Simulation summary

| Compound | Symmetry | Functional | Remark | Result | lab value |
|---|---|---|---|---|---|
| CdThI6 | P-31m | r2SCAN+rVV10 | - | average Bader charge of Cd 0.85 e; average Bader charge of Th 2.22 e; average Bader charge of I -0.51 e | - |
| Ti4PdAl | P4/mmm | r2SCAN meta-GGA | - | ε″ (interband, 0.5 eV) 39; ε″ (interband, 0.75 eV) 32; ε″ (interband, 1 eV) 38; ε″ (interband, 1.25 eV) 36; ε″ (interband, 1.5 eV) 40; ε″ (interband, 2 eV) 26 | - |
| Gd<sub>3</sub>Al<sub>4</sub>CmO<sub>12</sub> | Pm, #6 | r2SCAN shifted to the HSE06 gap | - | RI at 589 nm (along b) 1.93; refractive index n in the crystallographic c direction at λ = 589 nm 1.94; refractive index for 589 nm light polarised parallel to the a-axis 1.96 | - |
| CaMg6In6 | Immm | r2SCAN meta-GGA | - | NN In–In separation 2.95 Å; shortest Mg–In distance 2.99 Å; shortest Ca–In distance 3.40 Å | - |
| BaHo2O4 | Pnma | r2SCAN meta-GGA | - | B/G 1.96; longitudinal speed of sound 5.16 km s⁻¹; v<sub>t</sub> 2.85 km s⁻¹; average sound speed v<sub>avg</sub> 3.17 km s⁻¹; Debye temperature 380 K; minimum phonon thermal conductivity 0.98 W/(m·K) | - |
| CaFe<sub>2</sub>(PO<sub>4</sub>)<sub>2</sub> | C2/c, #15 | r2SCAN+U | - | ΔE to next VB (same spin) 0.00 eV; energy separation between the spin-up and spin-down valence-band maxima 0.04 eV | - |
| Ba<sub>2</sub>MgZrS<sub>5</sub> | Cmc2<sub>1</sub>, #36 | r2SCAN+rVV10 | - | bulk modulus B 48 GPa | - |
| V2CSb | P63/mmc | r2SCAN meta-GGA | With all its spins parallel, the crystal lies 24 meV per spin above this order in r2SCAN, which is far less than in the model. So its spins don't follow the model, and none of these values can be relied on | AFM–PM transition temperature T<sub>N</sub> 300 K; mean-field ordering temperature 386 K; paramagnetic Curie temperature θ<sub>p</sub> -130 K; width of the magnon spectrum 343 meV; maximum magnon propagation speed 76 km s⁻¹ | - |
| Sc<sub>10</sub>Sn<sub>3</sub>Bi<sub>3</sub> | P-62m, #189 | r2SCAN meta-GGA | - | N(E<sub>F</sub>) 0.59 per eV per atom | - |
| LaPtSb | P3m1, #156 | r2SCAN+rVV10 | - | number of electrons in occupied 5d states per La atom 2.0; E<sub>F</sub>-referenced center of mass of the occupied La 5d partial DOS -2.75 eV; number of electrons in occupied 4f states per La atom 0.2; E<sub>F</sub>-referenced center of mass of the occupied La 4f partial DOS -1.90 eV; number of electrons in occupied 5d states per Pt atom 9.1; E<sub>F</sub>-referenced center of mass of the occupied Pt 5d partial DOS -3.35 eV | - |
| Hf<sub>3</sub>Pd<sub>4</sub>In<sub>2</sub> | P-3m1, #164 | r2SCAN meta-GGA | - | EFG V<sub>zz</sub> (In) -5.74 ×10²¹ V/m²; η<sub>Q</sub>(In) 0.00; magnitude of e²qQ/h at the In site 107 MHz; position of the highest-frequency peak in the indium NQR spectrum 17.9 MHz | - |
| BaAg<sub>2</sub>OsCl<sub>8</sub> | P-1, #2 | r2SCAN+rVV10 | - | hole effective mass along a direction 7° from [10−1] 3.5 mₑ; hole effective mass along a direction 14° from [1−11] 7.0 mₑ; hole effective mass m<sub>h</sub>* at 15° from the b* axis 17 mₑ | - |
| CsMnTiOF<sub>5</sub> | Imma, #74 | r2SCAN+U | - | electron effective mass m<sub>n</sub>* (density of states) 10 mₑ; effective density of states in the conduction band at 300 K 8.4e+20 per cm³; energy difference from the first conduction band to the next with the same spin 0.00 eV; effective hole mass 15 mₑ; hole DOS effective mass 10 mₑ; valence-band effective DOS at 300 K 8.2e+20 per cm³ | - |
| Na2NiGaF7 | Imma | r2SCAN+U | - | elastic constant C<sub>11</sub> 127 GPa; elastic constant C<sub>12</sub> 49.9 GPa; elastic constant C<sub>13</sub> 33.9 GPa; elastic constant C<sub>22</sub> 119 GPa; elastic constant C<sub>23</sub> 49.7 GPa; elastic constant C<sub>33</sub> 113 GPa | - |
| ScNbNi6 | Pmm2 | r2SCAN meta-GGA | - | ħω_p 3.16 eV; Fermi velocity v<sub>F</sub> (rms) 3.15 ×10⁵ m/s; resistivity–mean free path product (ρλ) 17.0 ×10⁻¹⁶ Ω m²; plasma frequency along the direction where it is lowest 2.97 eV; maximum plasma energy ħω_p 3.32 eV; ρλ product along the best axis 15.0 ×10⁻¹⁶ Ω m² | - |
| C<sub>8</sub>H<sub>12</sub>Cl<sub>2</sub>O<sub>4</sub> | P2<sub>1</sub>/c, #14 | r2SCAN+rVV10 | - | average atomic basin volume of carbon from Bader analysis 7.3 Å3; average atomic basin volume of hydrogen from Bader analysis 6.1 Å3; average atomic basin volume of oxygen from Bader analysis 15.1 Å3; average atomic basin volume of chlorine from Bader analysis 30.1 Å3 | - |
| La<sub>2</sub>Pd<sub>3</sub>AgZn<sub>4</sub> | P-4m2, #115 | r2SCAN meta-GGA | - | number of electrons in occupied 5d states per La atom 2.3; E<sub>F</sub>-referenced center of mass of the occupied La 5d partial DOS -2.33 eV; number of electrons in occupied 4f states per La atom 0.2; E<sub>F</sub>-referenced center of mass of the occupied La 4f partial DOS -1.86 eV; number of electrons in occupied 4d states per Pd atom 9.5; E<sub>F</sub>-referenced center of mass of the occupied Pd 4d partial DOS -3.21 eV | - |
| La4Zn2InAl | R-3m | r2SCAN meta-GGA | metallic, and in good metals electrons carry most of the heat | B/G 2.02; longitudinal speed of sound 3.64 km s⁻¹; v<sub>t</sub> 1.99 km s⁻¹; average sound speed v<sub>avg</sub> 2.22 km s⁻¹; Debye temperature 217 K; minimum phonon thermal conductivity 0.46 W/(m·K) | - |
| Ba2LaCu2TaO8 | P4/mmm | r2SCAN shifted to the HSE06 gap | - | optical absorption edge at 1 μm⁻¹ (direct transitions only) 3.08 eV; calculated absorption onset energy minus bandgap 0.43 eV; optical absorption edge at 10 μm⁻¹ (direct transitions only) 3.38 eV; α<sub>direct</sub> at λ = 589 nm 0.00 per μm; maximum theoretical PV efficiency for a 0.5-micrometer-thick absorber (direct absorption only) 3.1 % | - |
| NiCu<sub>2</sub>Au<sub>2</sub> | C2/m, #12 | r2SCAN meta-GGA | - | average Bader charge of Ni 0.23 e; average Bader charge of Cu 0.28 e; average Bader charge of Au -0.39 e | - |
| L10 AgSbTe<sub>2</sub> | - | r2SCAN+rVV10 | - | 450 nm reflectance 61 %; 550 nm reflectance 81 %; 633 nm reflectance 84 %; 650 nm reflectance 85 % | - |
| TiO(SO4)·H2O | P212121 | r2SCAN meta-GGA | - | energy above the hull (EAH) 0.0 meV atom⁻¹; cohesion energy 4.82 eV per atom; mass density 2.73 g/cm^3 | density = 2.71 g/cm³ (orthorhombic) |
| NdAgAs<sub>2</sub> | Pnma, #62 | r2SCAN meta-GGA | - | bulk modulus B 81 GPa | - |
| Fe<sub>2</sub>IrSi | F-43m, #216 | r2SCAN+SOC | - | Si orbital magnetic moment (spin quantization axis along a) -0.003 Bohr magnetons | - |